* gaseous Ru(acac)(CO)2⁺, singlet, cation of: (acetylacetonato)dicarbonylruthenium: ωB97X-D3(BJ) largest C-Ru-O angle 171 degrees, O-Ru-O angle 93 degrees